Calculated properties

| compound | symmetry | system | theory | result |
|---|---|---|---|---|
| GePBr | No. 186 | 1 GPa | r²SCAN+D3(BJ) | lowest zone-center optical phonon frequency (negative if imaginary) -74.50 cm⁻¹ |
| Ti6PtIn | Pm-3 | - | DFT-HSE06 | lowest zone-center optical phonon frequency (negative if imaginary) 110.7 cm⁻¹ |
| Ca3Ag3SbP2 | No. 174 | - | DFT-r2SCAN | lowest zone-center optical phonon frequency (negative if imaginary) 60.52 cm⁻¹ |
| Ta-W-Rh compound TaW2Rh | No. 225 | - | DFT-PBEsol | lowest zone-center optical phonon frequency (negative if imaginary) 111.3 cm⁻¹ |
| NaAlSi | P4/nmm | +2% biaxial strain in the (001) plane | DFT-r2SCAN | lowest zone-center optical phonon frequency (negative if imaginary) 112.8 cm⁻¹ |
| calcium tantalum platinum silicide (Ca2TaPt4Si3) | No. 115 | - | SevenNet-0 (machine-learned potential) | lowest zone-center optical phonon frequency (negative if imaginary) 45.08 cm⁻¹ |
| lanthanum yttrium aluminum oxide (LaYAl2O6) | No. 155 | - | DFT-PBEsol | lowest zone-center optical phonon frequency (negative if imaginary) -87.84 cm⁻¹; mean high-frequency relative permittivity 4.511; long-wavelength refractive index n∞ averaged over polarisation directions 2.124; optical anisotropy Δn (ne − no) -0.036 |
| RbAgC2 | P42/mmc | - | DFT-PBEsol | lowest zone-center optical phonon frequency (negative if imaginary) 31.27 cm⁻¹ |
| ScIn2BN4 | No. 160 | - | PET-MAD-S 1.6 (machine-learned potential) | lowest zone-center optical phonon frequency (negative if imaginary) -294.9 cm⁻¹ |
| SrPbO3 | Pm-3m | - | MACE-MPA-0 (machine-learned potential) | lowest zone-center optical phonon frequency (negative if imaginary) -90.65 cm⁻¹ |
| SrNbSb2 | R-3m | - | PET-OMAD-S (machine-learned potential) | lowest zone-center optical phonon frequency (negative if imaginary) 91.77 cm⁻¹ |
| EuCu2Al | R-3m | - | DFT-HSE06 | lowest zone-center optical phonon frequency (negative if imaginary) 64.95 cm⁻¹ |
| Li3NbO4 | I-42m | - | PET-OMat-S (machine-learned potential) | lowest zone-center optical phonon frequency (negative if imaginary) 245.3 cm⁻¹ |
| Au-Bi compound Au5Bi | No. 10 | - | BEEF-vdW | lowest zone-center optical phonon frequency (negative if imaginary) 30.58 cm⁻¹ |
| lead cadmium tin telluride (Pb3CdSnTe5) | No. 160 | - | PET-OMAD-S (machine-learned potential) | lowest zone-center optical phonon frequency (negative if imaginary) 32.21 cm⁻¹ |
| Ac2SH4 | No. 166 | - | DFT-PBEsol | lowest zone-center optical phonon frequency (negative if imaginary) 65.25 cm⁻¹; mean high-frequency relative permittivity 6.424; long-wavelength refractive index n∞ averaged over polarisation directions 2.534; optical anisotropy Δn (ne − no) -0.058 |
| Mn-Fe-Co-Ni compound MnFe2CoNi | No. 99 | - | PET-OMat-S (machine-learned potential) | lowest zone-center optical phonon frequency (negative if imaginary) 62.85 cm⁻¹ |
| Ca3CoO6 | Fm-3m | - | MACE-MPA-0 (machine-learned potential) | lowest zone-center optical phonon frequency (negative if imaginary) -200.4 cm⁻¹ |
| hafnium tantalum nitride (Hf4TaN4) | No. 87 | - | PET-MAD-S 1.6 (machine-learned potential) | lowest zone-center optical phonon frequency (negative if imaginary) 111.1 cm⁻¹ |
| C4H12F4O2Te2Sn2 | No. 2 | - | rVV10 | lowest zone-center optical phonon frequency (negative if imaginary) 45.10 cm⁻¹ |
| Co2WSi3 | P-4m2 | - | DFT-PBEsol | lowest zone-center optical phonon frequency (negative if imaginary) 193.5 cm⁻¹ |
| Ti4NbN4 | I4/m | - | MACE-MPA-0 (machine-learned potential) | lowest zone-center optical phonon frequency (negative if imaginary) 132.9 cm⁻¹ |
| Ni6N | P-31m | - | MACE-MPA-0 (machine-learned potential) | lowest zone-center optical phonon frequency (negative if imaginary) 128.1 cm⁻¹ |
| barium lead tin oxide (BaPbSn2O6) | No. 25 | - | SevenNet-l3i5 (machine-learned potential) | lowest zone-center optical phonon frequency (negative if imaginary) 35.36 cm⁻¹ |